Calculated properties

CsRbO (space group F-43m), -1% biaxial strain in the (001) plane; SevenNet-l3i5 (machine-learned potential); energy relative to the unstrained cell: 1.104 meV/atom; mean in-plane stress, positive in tension: -0.619 GPa